* CoNi$_{4}$Cu$_{4}$In$_{3}$ [P3m1, trigonal], pressurized to 3 GPa: HISS computed band-gap energy 0.00 eV
* In$_{2}$Ga$_{5}$As$_{5}$Sb$_{2}$ [R3m, rhombohedral]: SevenNet-0 (machine-learned potential) elastic stiffness constant C$_{44}$ 17.70 GPa, polycrystalline Poisson's ratio ν (Hill average) 0.317, empirically predicted hardness H$_{V}$ 2.960 GPa, longitudinal sound speed in the polycrystalline material 3.744 km s⁻¹, transverse wave speed c$_{T}$ in a polycrystalline solid 1.939 km s⁻¹, Debye characteristic temperature from elastic data 214.8 K
* SrAg$_{2}$Pt [Cmcm, orthorhombic]: PET-OMat-S (machine-learned potential) lowest optical-branch frequency at the BZ center (negative for an imaginary mode) 50.21 cm⁻¹
* Cd$_{2}$Hg$_{2}$SSe$_{3}$ [P3m1, trigonal]: PBEsol unit-cell parameter a 4.283 Å, cell length c 13.97 Å, density 6.693 g cm⁻³, mean distance to the closest neighbouring atom 2.604 Å